Computed values

When Cu2In2SiGeSe8 [C2] is calculated with DFT-PBEsol, the heat of formation is -0.4 eV atom⁻¹.
We ran optPBE-vdW on Sr2Cr2O5 [Pmmm, orthorhombic] (remark: doubtful: it includes the strain energy of another functional's geometry) and found that its heat of formation is -2.5 eV atom⁻¹.
When InGa2Se4 [P-42m] is calculated with DFT (r2SCAN), the heat of formation is -0.6 eV atom⁻¹.
When Hf2MoGa2 [P4/mbm, tetragonal] is calculated with DFT (r2SCAN), the heat of formation is -0.5 eV atom⁻¹.
We ran PET-OMat-S (machine-learned potential) on Zn2Hg3SeTe4 [Immm, orthorhombic] and found that its heat of formation is -0.1 eV atom⁻¹.
We ran hybrid DFT (HSE06) on Ti7Ni6 [R-3m, rhombohedral] and found that its heat of formation is -0.3 eV atom⁻¹.
We ran DFT (r2SCAN) on NiCu6Al7 [P2/m, monoclinic] and found that its heat of formation is -0.3 eV atom⁻¹.
When VMo5Ge2 [P-4m2] is calculated with r2SCAN+rVV10 (remark: doubtful: it includes the strain energy of another functional's geometry), the heat of formation is -0.2 eV atom⁻¹.
We ran AM05 on MgScInAl [Pmmm, orthorhombic] and found that its heat of formation is -0.4 eV atom⁻¹.
We ran hybrid DFT (HSE06) on SrCdW2O8 [I-4, tetragonal] and found that its heat of formation is -2.2 eV atom⁻¹.
When Pb3MgHg2Te6 [Cmmm] is calculated with MACE-MPA-0 (machine-learned potential), the heat of formation is -0.3 eV atom⁻¹.
We ran DFT (r2SCAN) on Ba3Lu2Se6 [I4/mmm, tetragonal] and found that its heat of formation is -2.2 eV atom⁻¹.